SrMgZnGe2 in I-4m2, neutral Mg vacancy, 25-atom cell, from the pure elements; PET-OMat-S (machine-learned potential); ΔE$_{f}$: 0.64 eV
LaTa$_{3}$O$_{9}$ in Pnma, neutral oxygen monovacancy (site 4 of 6), pure-element reservoirs, 52-atom supercell; r2SCAN+rVV10 (remark: doubtful: it includes the strain energy of another functional's geometry); ΔE$_{f}$: 5.79 eV
W$_{3}$Mo$_{2}$GeSi$_{9}$ in Fmm2, neutral molybdenum monovacancy, pure-element reservoirs, 45-atom supercell; HSE06 (remark: doubtful: it includes the strain energy of another functional's geometry); ΔE$_{f}$: 4.00 eV
Sn$_{2}$Pt$_{2}$S$_{7}$Te in Cm, neutral sulfur monovacancy (site 5 of 5), pure-element reservoirs, 24-atom supercell; SCAN (remark: doubtful: it includes the strain energy of another functional's geometry); ΔE$_{f}$: 2.37 eV
Mg$_{2}$YAg in Cmcm, neutral antisite yttrium on the magnesium sublattice, pure-element reservoirs, 32-atom supercell; PBEsol; ΔE$_{f}$: 0.57 eV
LaYSbTe in R3m, neutral Sb vacancy, 28-atom cell, from the pure elements; r2SCAN; ΔE$_{f}$: 4.02 eV
Ca2GeS4 in P21, neutral S vacancy (site 1 of 4), 28-atom cell, from the pure elements; PBEsol+D3 (remark: doubtful: it includes the strain energy of another functional's geometry); ΔE$_{f}$: 2.32 eV
Na$_{2}$CdSnO$_{4}$ in P2/m, neutral antisite tin on the cadmium sublattice, pure-element reservoirs, 32-atom supercell; N12 (remark: doubtful: it includes the strain energy of another functional's geometry); ΔE$_{f}$: 0.76 eV
TaNbRu$_{5}$Co in P4/mmm, neutral ruthenium monovacancy (next to 4 Nb and 8 Ru), pure-element reservoirs, 32-atom supercell; r2SCAN+rVV10+SOC; ΔE$_{f}$: 2.48 eV
Ga$_{6}$AlN$_{3}$P$_{4}$ in R3m, neutral phosphorus monovacancy (site 1 of 4), pure-element reservoirs, 42-atom supercell; HSE06; ΔE$_{f}$: 2.28 eV
Sc$_{3}$Si$_{5}$ in P31m, neutral native silicon interstitial, 24-atom simulation cell, Sc-rich chemical potentials; PBEsol; ΔE$_{f}$: 2.83 eV
GaGe2Sb in I-42d, neutral Sb-on-Ga antisite, 32-atom cell, from the pure elements; r2SCAN (remark: doubtful); ΔE$_{f}$: 1.72 eV
Ca$_{4}$PdAu$_{2}$Ag in R$\bar{3}$m, neutral palladium monovacancy, pure-element reservoirs, 32-atom supercell; r2SCAN; ΔE$_{f}$: 1.24 eV
BaLaPd2As2 in P-3m1, neutral La vacancy, 24-atom cell, from the pure elements; r2SCAN; ΔE$_{f}$: 5.85 eV
Sc$_{6}$AlSn in P4/mmm, neutral tin monovacancy, pure-element reservoirs, 32-atom supercell; SevenNet-0 (machine-learned potential); ΔE$_{f}$: 3.24 eV
TiMo$_{2}$Si$_{2}$C$_{5}$ in R3m, neutral silicon monovacancy (site 1 of 2), pure-element reservoirs, 40-atom supercell; PBEsol; ΔE$_{f}$: 6.06 eV
Mg3Ga2Si3N8 in P-4, neutral Mg vacancy (site 2 of 2), 32-atom cell, from the pure elements; PET-OMat-S (machine-learned potential); ΔE$_{f}$: 5.74 eV
Zr$_{3}$S$_{4}$Te$_{2}$ in P3m1, neutral zirconium monovacancy (site 2 of 3), pure-element reservoirs, 36-atom supercell; rev-vdW-DF2 (remark: doubtful: it includes the strain energy of another functional's geometry); ΔE$_{f}$: 4.85 eV
Mg$_{2}$FeH$_{6}$ in Fm$\bar{3}$m, neutral magnesium monovacancy, pure-element reservoirs, 36-atom supercell; LDA (remark: doubtful: it includes the strain energy of another functional's geometry); ΔE$_{f}$: 4.77 eV
Mg$_{3}$Y$_{3}$Cu$_{2}$Ga in P31m, neutral antisite gallium on the magnesium sublattice, pure-element reservoirs, 27-atom supercell; HSE06 (remark: doubtful: it includes the strain energy of another functional's geometry); ΔE$_{f}$: -0.91 eV
InGa5Al2N8 in C222, neutral H interstitial, 32-atom cell, from the pure elements; HSE06 (remark: doubtful: it includes the strain energy of another functional's geometry); ΔE$_{f}$: 3.04 eV
Ti$_{5}$GeSi$_{2}$ in Ama2, neutral germanium monovacancy, pure-element reservoirs, 32-atom supercell; HSE06 (remark: doubtful: it includes the strain energy of another functional's geometry); ΔE$_{f}$: 4.31 eV
YCd$_{2}$BiO$_{6}$ in R3, neutral cadmium monovacancy (site 2 of 2), pure-element reservoirs, 30-atom supercell; r2SCAN; ΔE$_{f}$: 6.05 eV
Pd$_{4}$Zn$_{2}$SnGe in P4/mmm, neutral palladium monovacancy, pure-element reservoirs, 32-atom supercell; PET-OMat-S (machine-learned potential); ΔE$_{f}$: 1.03 eV
Ta$_{2}$NbIr in P4$_{2}$/mmc, neutral niobium monovacancy, pure-element reservoirs, 32-atom supercell; r2SCAN; ΔE$_{f}$: 3.47 eV
Sr$_{3}$CaFe$_{4}$O$_{12}$ in P4/mmm, neutral strontium monovacancy (site 2 of 3), pure-element reservoirs, 40-atom supercell; r2SCAN; ΔE$_{f}$: 8.68 eV
Pd$_{2}$AgSn in P4/mmm, neutral silver monovacancy, pure-element reservoirs, 32-atom supercell; SG4 (remark: doubtful: it includes the strain energy of another functional's geometry); ΔE$_{f}$: 0.85 eV
SnGeSi$_{8}$ in P1, neutral silicon monovacancy (site 2 of 8), pure-element reservoirs, 30-atom supercell; MACE-MPA-0 (machine-learned potential); ΔE$_{f}$: 1.68 eV
CoNi$_{14}$Cu in Amm2, neutral nickel monovacancy (site 2 of 7), pure-element reservoirs, 48-atom supercell; r2SCAN; ΔE$_{f}$: 1.49 eV
Pt$_{6}$AuIn in P4/mmm, neutral antisite platinum on the gold sublattice, pure-element reservoirs, 32-atom supercell; mBEEF (remark: doubtful: it includes the strain energy of another functional's geometry); ΔE$_{f}$: -0.19 eV
SnSi$_{5}$C$_{6}$ in P$\bar{4}$m2, neutral hydrogen at an interstitial site, pure-element reservoirs, 48-atom supercell; PET-OMat-S (machine-learned potential); ΔE$_{f}$: 1.30 eV
C15 YbFe$_{2}$, neutral iron monovacancy, 24-atom simulation cell, Yb-rich chemical potentials; r2SCAN (remark: doubtful: it includes the strain energy of another functional's geometry); ΔE$_{f}$: 1.11 eV